Simulation summary

In the lab, AlPO4 (phase not stated) shows an optical gap of 8.1 eV.
Q: What does DFT (LDA) give for aluminum phosphate (AlPO4) [Cmcm]?
A: The computed band gap is 5.27 eV.

Task: estimate the r2SCAN+SOC result for Pt3PdSe8 [R-3] (+1.6% biaxial strain in the (0001) plane).
Answer: computed band gap 0.00 eV